Calculated properties

Compound  Symmetry  System  Method  Remark  Result
Ru6NiAl7  R-3, No. 148  Al-site Ge (Ge_Al) (next to 1 Ni and 7 Ru), substituted fraction x = 1/14  DFT-HSE06  -  DOS within ~0.4 eV of EF 0.323 states/eV per atom
ordered MgZnSn0.5Si0.5O4  C2/m, No. 12  -  DFT-PBEsol  doubtful  hole conductivity effective mass (directional harmonic mean) 1.463 mₑ
(100)-oriented Rh2Pd surface  I4/mmm, No. 139  8.1 Å thick layer  DFT-HSE06  doubtful: it includes the strain energy of another functional's geometry  γ_surf 2.12 J/m^2
Sc2Pt5Zn  -  (100) film, about 8 Å thick, orientation given in the ordered crystal's axes, with iridium in place of the outermost platinum  optB86b-vdW  -  work function 4.26 eV
TaIrGe  F-43m, No. 216  -  PET-MAD-S 1.6 (machine-learned potential)  without LO-TO splitting  ω_max(Γ) 211 cm-1
K2SrSnBr6  R3, No. 146  neutral K interstitial (K_i), 30-atom host supercell  DD-PBE0  -  calculated largest Eg near the Fermi energy 2.698 eV; calculated ε(lowest unoccupied) − ε(highest occupied) 2.385 eV; net μ_spin per cell 1 Bohr magnetons; maximum spin magnetic moment on a single atom 0.401 Bohr magnetons
La3YBiSb3  Amm2, No. 38  -  PET-OMat-S (machine-learned potential)  -  speed of sound (shear waves, polycrystal) 1.977 km/s; θD^el 202.0 K
K2AgSb  Cmcm  -  DFT-PBEsol  -  calculated largest Eg near the Fermi energy 1.094 eV; calculated ε(lowest unoccupied) − ε(highest occupied) 1.094 eV
LuSc3Ni2Ga2  I4mm, No. 107  -  BEEF-vdW  doubtful: it includes the strain energy of another functional's geometry  formation energy from the elements -0.54 eV atom⁻¹
(010)-oriented Ti2AgAl3 surface  Cmmm, No. 65  6.2 Å thick layer  DFT-HSE06  -  work function 4.26 eV
Zn12SiGe5O24  P1, No. 1  -  rigid-ion Morse (force field)  doubtful: the cell isn't fully relaxed  bulk modulus K 127 GPa
LaFI2  P63/mmc, No. 194  -  rev-vdW-DF2  -  effective mass of electrons 1.30 mₑ
CaFeNiSi2  I-4m2, No. 119  -  DFT-HSE06  -  DOS within ~0.4 eV of EF 0.263 states/eV per atom
BaGa  I4/mmm  (100) surface, 7.3 Å film  DFT (LDA)  -  DOS within ~0.2 eV of EF 0.859 states/eV per atom
(001)-oriented rock salt CeO surface  -  12.3 Å thick layer  WC  doubtful: it includes the strain energy of another functional's geometry  γ_surf 1.30 J/m^2
Cd4Hg3Te7  C2, No. 5  Te-site Se (Se_Te) (site 5 of 7), substituted fraction x = 1/14  DFT-r2SCAN  -  substitution energy E_sub -0.31 eV